DFT results

Task: estimate the PBEsol result for lanthanum zinc silicide (LaZn₃Si) (I4mm).
Answer: calculated density 6.63 g/cm3, energy relative to the most stable decomposition products -5 meV per atom and total density of states (TDOS) at EF 0.28 per eV per atom

Task: estimate the r2SCAN result for lithium metasilicate (Cmc2₁).
Answer: calculated density 2.55 g/cm3, energy relative to the most stable decomposition products -42 meV per atom and energy of cohesion 5.46 eV/atom
As measured, it has a density of 2.478 g/cm³ (orthorhombic).

Task: estimate the r2SCAN result for strontium titanium platinum arsenide (Sr₂TiPt₇As₃) (I4̄m2).
Answer: calculated density 12.36 g/cm3, energy relative to the most stable decomposition products 20 meV per atom, energy of cohesion 5.26 eV/atom and total density of states (TDOS) at EF 0.37 per eV per atom

Task: estimate the r2SCAN+rVV10 result for ZrCu intermetallic (Cm).
Answer: calculated density 7.48 g/cm3, energy relative to the most stable decomposition products 22 meV per atom, energy of cohesion 5.20 eV/atom and total density of states (TDOS) at EF 0.88 per eV per atom
Measurements on ZrCu (amorphous) find a density of 7.3 g/cm³ (metallic glass).

Q: What does r2SCAN give for Y₃Au₄Ga₇ intermetallic (C2/m)?
A: The calculated density is 9.60 g/cm3, the energy relative to the most stable decomposition products is 2 meV per atom, the energy of cohesion is 3.95 eV/atom and the total density of states (TDOS) at EF is 0.28 per eV per atom.

Q: What does r2SCAN give for BaMgSi (P4/nmm)?
A: The calculated density is 3.70 g/cm3, the energy relative to the most stable decomposition products is -98 meV per atom, the energy of cohesion is 3.28 eV/atom and the total density of states (TDOS) at EF is 0.08 per eV per atom.
As measured, it has a density of 3.81 g/cm³ (anti-PbFCl type, directly measured density).

Task: estimate the r2SCAN+U result for Li2Mn3F8 (P4332).
Answer: calculated density 3.45 g/cm3 and energy relative to the most stable decomposition products 41 meV per atom

Task: estimate the r2SCAN result for Pd₂Zn intermetallic (Pnma).
Answer: calculated density 10.73 g/cm3, energy relative to the most stable decomposition products -22 meV per atom, energy of cohesion 3.69 eV/atom and total density of states (TDOS) at EF 0.23 per eV per atom